Computed values

With r2SCAN shifted to the HSE06 gap, we obtain for tetragonal Ti2Pd2GaSb [I-42d] an ordinary-ray index of refraction at a wavelength of 589 nm of 4.96 and a refractive index along the c axis at 589 nm of 4.99.
With r2SCAN+U, we obtain for orthorhombic Fr2RbMnO4 [Imm2] a highest spin moment in any atom-centred sphere of 1.56 Bohr magnetons.